Calculations on Os on Al's site in α-Al2O3 [R-3c] (net spin 1 μB at charge -2 and 0 μB at charge -3) with DD-r2SCAN (remark: one charge is never the lowest (negative U)) yield a mass-weighted atomic displacement between the relaxed -2 and -3 charge states of 7.04 amu^½ Å and a peak atomic displacement for the -2/-3 charge-state pair of 0.78 Å.
Calculations on interstitial As in diamond cubic Si [Fd-3m] (net spin 1 μB at charge 0 and 0 μB at charge -1) with DFT-HSE06 yield a mass-weighted atomic displacement between the relaxed 0 and -1 charge states of 5.64 amu^½ Å and a peak atomic displacement for the 0/-1 charge-state pair of 0.62 Å.
Calculations on the Pd_{Hf} defect in monoclinic HfO2 [#14] (net spin 1 μB at charge -1 and 0 μB at charge -2, in a metastable form at charge -1) with DD-r2SCAN yield a mass-weighted atomic displacement between the relaxed -1 and -2 charge states of 5.55 amu^½ Å and a peak atomic displacement for the -1/-2 charge-state pair of 0.46 Å.
Calculations on the C_{O} defect in beta-Ga2O3 [#12] (on the O site with 3 Ga neighbours at a mean 1.87 Å, net spin 1 μB at charge +5 and 0 μB at charge +4) with DFT-r2SCAN (remark: it has rearranged away from the named sites; the same atoms are lower as another defect; an unsure charge correction; one charge would lose its carrier to a band) yield a mass-weighted atomic displacement between the relaxed +5 and +4 charge states of 10.18 amu^½ Å and a peak atomic displacement for the +5/+4 charge-state pair of 1.08 Å.
With HISS, we obtain for Nb on Si's site in beta-Si3N4 [P63/m] (net spin 1 μB at charge 0 and 2 μB at charge -1) a mass-weighted atomic displacement between the relaxed 0 and -1 charge states of 1.90 amu^½ Å and a peak atomic displacement for the 0/-1 charge-state pair of 0.16 Å.
With DFT-HSE06, we obtain for the C_{i} defect in 4H-SiC (net spin 2 μB at charge 0 and 1 μB at charge -1, in a metastable form at charge 0) a mass-weighted atomic displacement between the relaxed 0 and -1 charge states of 2.25 amu^½ Å and a peak atomic displacement for the 0/-1 charge-state pair of 0.36 Å.
With DFT-HSE06, we obtain for the Co_{Si} defect in zinc blende SiGe [#216] (an ordered alloy, net spin 1 μB at charge 0 and 2 μB at charge -1) (remark: may be a broken-symmetry spin state) a mass-weighted atomic displacement between the relaxed 0 and -1 charge states of 1.93 amu^½ Å and a peak atomic displacement for the 0/-1 charge-state pair of 0.08 Å.
Calculations on the Ga_{N} defect in wurtzite GaN (net spin 3 μB at charge +1 and 2 μB at charge 0) with HISS yield a mass-weighted atomic displacement between the relaxed +1 and 0 charge states of 1.70 amu^½ Å and a peak atomic displacement for the +1/0 charge-state pair of 0.10 Å.
Calculations on the Sn_{Si} defect in α-quartz SiO2 (net spin 0 μB at charge 0 and 1 μB at charge -1) with HISS (remark: the same atoms are lower as another defect) yield a mass-weighted atomic displacement between the relaxed 0 and -1 charge states of 6.52 amu^½ Å and a peak atomic displacement for the 0/-1 charge-state pair of 0.82 Å.
With DFT-HSE06, we obtain for the S_{O} defect in monoclinic ZrO2 [#14] (on the O site with 3 Zr neighbours at a mean 2.09 Å, net spin 1 μB at charge +1 and 0 μB at charge 0) (remark: it has rearranged away from the named sites; one charge is never the lowest (negative U)) a mass-weighted atomic displacement between the relaxed +1 and 0 charge states of 2.83 amu^½ Å and a peak atomic displacement for the +1/0 charge-state pair of 0.37 Å.
Calculations on the P_{O} defect in magnesium oxide MgO [#225] (net spin 0 μB at charge +5 and 1 μB at charge +4) with DFT-r2SCAN (remark: it has rearranged away from the named sites; one charge is never the lowest (negative U); an unsure charge correction) yield a mass-weighted atomic displacement between the relaxed +5 and +4 charge states of 6.51 amu^½ Å and a peak atomic displacement for the +5/+4 charge-state pair of 0.70 Å.
Calculations on O_i point defect near the interface of a-Al2O3 on a-InGa3Zn2O8 (2.9 Å into the amorphous Al2O3 from interface 2, bonded to 2 O at charge +2, bonded to 3 Al at charge -2) with DFT-HSE06 (remark: one site in one model; one charge is only metastable; the glass itself may hold the carrier; this method missed its lab check; includes rebonding) yield a ΔQ between the relaxed geometries of charge states +2 and +1 of 5.6 amu^½ Å.